| compound | space group | system | functional | remark | surface energy [J/m²] |
|---|---|---|---|---|---|
| FeSi8As7S8 | P1 | (01-1) surface | r2SCAN+rVV10 | - | 0.16 |
| LaSb3Se6 | P21/m | (201) surface | DFT-r2SCAN | - | 0.24 |
| HfTiRh2 | P4/mmm, #123 | (2 1 2) face | DFT-r2SCAN | - | 1.96 |
| ScCu4Al | Cmmm, #65 | (2 0 1) face | DFT-r2SCAN | - | 1.68 |
| Ti2Ni21B6 | Fm-3m, #225 | (1 0 0) face, no spin | DFT-r2SCAN | - | 2.80 |
| Tm3Mg2Al | P4/mmm, #123 | (1 0 3) face | DFT-r2SCAN | - | 1.12 |
| CuNiMnO4 | P4322, #95 | (0 0 1) face | r2SCAN+U | may be polar | 1.21 |
| YZr2N3 | P-3m1, #164 | (01-12) face | DFT (LDA) | - | 1.63 |
| CaHf4N5 | R-3m | (0001) surface | DFT-r2SCAN | - | 1.71 |
| ScMoSi | Pnma, #62 | (1 0 2) face | DFT-r2SCAN | - | 2.22 |
| CNSF5 | Pnma, #62 | (1 0 2) face | r2SCAN+rVV10 | - | 0.10 |
| Er5Ge3N | P63/mcm | (10-12) surface | DFT-r2SCAN | - | 1.38 |
| InSn3Bi | P21/m, #11 | (2 0 1) face | r2SCAN+rVV10 | - | 0.44 |
| Mg3Te2Se | Cc, #9 | (2 2 -1) face | DFT-r2SCAN | - | 0.53 |
| LaAuBi2 | P4/nmm, #129 | (1 0 1) face | r2SCAN+rVV10 | - | 0.79 |
| RbPd4S2 | Cmmm, #65 | (0 1 0) face | DFT-r2SCAN | - | 0.35 |